DFT results

Sc$_2$Cu$_3$Zn (space group P6$_3$/mmc, hexagonal) was studied in r²SCAN, where its free-carrier plasma frequency equals 4.13 eV, its rms electron group velocity at E$_F$ equals 4.04 ×10⁵ m/s, its ρλ equals 12.2 ×10⁻¹⁶ Ω m², its plasma frequency along the direction where it is lowest equals 4.10 eV, its maximum plasma frequency equals 4.15 eV and its resistivity scaling figure of merit ρλ for the best axis equals 12.2 ×10⁻¹⁶ Ω m².
Within r2SCAN+rVV10, Ca$_5$Ag$_2$Bi$_5$ (space group C2/m, monoclinic) is found to have a free-carrier plasma frequency of 2.27 eV, an rms electron group velocity at E$_F$ of 4.53 ×10⁵ m/s, a ρλ of 47.4 ×10⁻¹⁶ Ω m², a plasma frequency along the direction where it is lowest of 1.72 eV, a maximum plasma frequency of 3.07 eV and a resistivity scaling figure of merit ρλ for the best axis of 28.0 ×10⁻¹⁶ Ω m².
Hf2RhAu6 (space group C2/m) was studied in r²SCAN, where its free-carrier plasma frequency equals 3.82 eV, its rms electron group velocity at E$_F$ equals 5.37 ×10⁵ m/s, its ρλ equals 19.6 ×10⁻¹⁶ Ω m², its plasma frequency along the direction where it is lowest equals 3.06 eV, its maximum plasma frequency equals 4.32 eV and its resistivity scaling figure of merit ρλ for the best axis equals 16.7 ×10⁻¹⁶ Ω m².
La3MnN5 (space group I4/mcm) was studied in r²SCAN, where its free-carrier plasma frequency equals 1.50 eV, its rms electron group velocity at E$_F$ equals 1.82 ×10⁵ m/s, its ρλ equals 45.2 ×10⁻¹⁶ Ω m², its plasma frequency along the direction where it is lowest equals 1.39 eV, its maximum plasma frequency equals 1.56 eV and its resistivity scaling figure of merit ρλ for the best axis equals 44.4 ×10⁻¹⁶ Ω m².
Within r²SCAN, NiRh3In4 (space group I4/mmm) is found to have a free-carrier plasma frequency of 4.98 eV, an rms electron group velocity at E$_F$ of 5.40 ×10⁵ m/s, a ρλ of 12.2 ×10⁻¹⁶ Ω m², a plasma frequency along the direction where it is lowest of 4.10 eV, a maximum plasma frequency of 5.36 eV and a resistivity scaling figure of merit ρλ for the best axis of 10.0 ×10⁻¹⁶ Ω m².
V$_{13}$Rh$_3$ (space group Amm2, orthorhombic) was studied in r²SCAN, where its free-carrier plasma frequency equals 4.02 eV, its rms electron group velocity at E$_F$ equals 3.47 ×10⁵ m/s, its ρλ equals 11.7 ×10⁻¹⁶ Ω m², its plasma frequency along the direction where it is lowest equals 3.94 eV, its maximum plasma frequency equals 4.07 eV and its resistivity scaling figure of merit ρλ for the best axis equals 11.6 ×10⁻¹⁶ Ω m².
Within r²SCAN, Zr$_2$WRu$_5$B$_2$ (space group P4/mbm, tetragonal) is found to have a free-carrier plasma frequency of 2.33 eV, an rms electron group velocity at E$_F$ of 3.66 ×10⁵ m/s, a ρλ of 36.7 ×10⁻¹⁶ Ω m², a plasma frequency along the direction where it is lowest of 2.07 eV, a maximum plasma frequency of 2.77 eV and a resistivity scaling figure of merit ρλ for the best axis of 25.9 ×10⁻¹⁶ Ω m².
Within r²SCAN, Cu$_3$Ga (space group I4/mmm, tetragonal) is found to have a free-carrier plasma frequency of 9.28 eV, an rms electron group velocity at E$_F$ of 12.1 ×10⁵ m/s, a ρλ of 6.98 ×10⁻¹⁶ Ω m², a plasma frequency along the direction where it is lowest of 9.28 eV, a maximum plasma frequency of 9.29 eV and a resistivity scaling figure of merit ρλ for the best axis of 6.98 ×10⁻¹⁶ Ω m².